With rVV10, we obtain for a sheet of BiSbSeTe2 (+1% biaxial strain in its plane) an electron band mass of 0.09 m_e.
Calculations on Ti3GeO8 in No. 8 (+3% biaxial strain in the (100) plane) with GGA-PBEsol yield an electron band mass of 0.82 m_e.
With LDA, we obtain for Ge2SiN4 in Cc an electron band mass of 0.33 m_e.
Calculations on ordered Zr0.5Ti0.5O2 in No. 115 (at 4 GPa) with mBJ (remark: doubtful) yield an electron band mass of 1.50 m_e.
With AM05, we obtain for Pb2HfTiO6 (lead hafnium titanium oxide) in No. 99 (remark: doubtful) an electron band mass of 0.96 m_e.
With r2SCAN+rVV10, we obtain for B-Ta2O5 in C2/c (at 6 GPa) an electron band mass of 1.51 m_e.
With PBEsol+D3(BJ), we obtain for Ga2AlAs2P in No. 119 (remark: doubtful) an electron band mass of 0.37 m_e.
With GGA-PBE, we obtain for geikielite (MgTiO3) in R-3 (-1% biaxial strain in the (0001) plane) (remark: doubtful) an electron band mass of 3.92 m_e.
Calculations on Cs2AgInBr3Cl3 in No. 63 with r²SCAN yield an electron band mass of 0.29 m_e.
Calculations on HfP2S6 in No. 43 with TPSS (remark: doubtful) yield an electron band mass of 1.82 m_e.
With LDA, we obtain for Al3P2As in P3m1 an electron band mass of 0.32 m_e.
Calculations on BaSrTi2O6 (barium strontium titanium oxide) in No. 99 with GGA-PBE yield an electron band mass of 0.63 m_e.
With GGA-PBEsol, we obtain for KAgBr2 (potassium silver bromide) in No. 164 an electron band mass of 0.29 m_e.
Calculations on Ba2LaTaO6 (barium lanthanum tantalum oxide) in No. 148 with r²SCAN (remark: doubtful) yield an electron band mass of 0.84 m_e.
Calculations on LaLuAl2O6 (lanthanum lutetium aluminum oxide) in No. 51 (-1.2% biaxial strain in the (010) plane) with GGA-PBE yield an electron band mass of 0.79 m_e.
With GGA-PBE, we obtain for MgZnSi2O6 in No. 26 an electron band mass of 0.35 m_e.
Calculations on Cd2SnGeO6 in No. 146 (+1% biaxial strain in the (0001) plane) with PBE+D3+SOC yield an electron band mass of 0.13 m_e.
With r2SCAN+rVV10, we obtain for ScGaO3 (scandium gallium oxide) in No. 15 an electron band mass of 0.47 m_e.
Calculations on CaFCl in P4/nmm (+1.5% biaxial strain in the (001) plane) with optB88-vdW yield an electron band mass of 0.79 m_e.
Calculations on Na2GeO3 in Cmc21 (-1.5% biaxial strain in the (001) plane) with WC yield an electron band mass of 0.43 m_e.
With GGA-PBEsol, we obtain for La5YO9 (lanthanum yttrium oxide) in No. 146 an electron band mass of 1.19 m_e.
Calculations on CdMg2ZnO4 (cadmium magnesium zinc oxide) in No. 6 (+3.38% shear strain between [010] and [001]) with PBEsol+D3 yield an electron band mass of 0.24 m_e.
Calculations on cubic double perovskite Ba2YNbO6 (+1.5% biaxial strain in the (001) plane) with GGA-PBEsol (remark: doubtful) yield an electron band mass of 0.69 m_e.
Calculations on ordered Ge1.5Si1.5N4 in No. 6 (-2% biaxial strain in the (001) plane) with GGA-PBE yield an electron band mass of 0.38 m_e.
With GGA-PBE, we obtain for ordered Hf0.25Zr0.75S2 in No. 38 an electron band mass of 0.19 m_e.
With GLLB-SC, we obtain for PbTiO3 (lead titanium oxide) in No. 38 (on the lattice of BaTiO3) an electron band mass of 1.09 m_e.
With GGA-PBE, we obtain for ordered Ge0.25Si0.75O2 in No. 65 (-0.8% biaxial strain in the (001) plane) an electron band mass of 0.43 m_e.
Calculations on WMo2S6 (tungsten molybdenum sulfide) in No. 8 (+3% biaxial strain in the (001) plane, other dimensions held) with PBE+D3(BJ) (remark: doubtful) yield an electron band mass of 0.55 m_e.
With PBE+D3(BJ), we obtain for AuGaF4 in Cmmm (remark: doubtful: the gap is so narrow that the bands may be inverted) an electron band mass of 0.62 m_e.
With PBEsol+U, we obtain for ZnTiO3 (zinc titanium oxide) in No. 74 (remark: doubtful) an electron band mass of 0.97 m_e.
Calculations on 3C-SiC in No. 216 (+3.6% shear strain between [001] and [110]) with GGA-PBEsol (remark: doubtful) yield an electron band mass of 0.29 m_e. Experiment gives unstrained SiC (3C, F-43m) an electron mass of 0.32 m_e (conductivity).
Calculations on Ga3Al3P5As in No. 25 (+1% uniaxial strain along [100], other dimensions held) with GGA-PBE yield an electron band mass of 0.18 m_e.